[LDA] ReB2-type WB2 (P63/mmc), (10-10) surface, 5.0 Å film: N(E) within ~0.2 eV of E_F = 0.499 states/eV per atom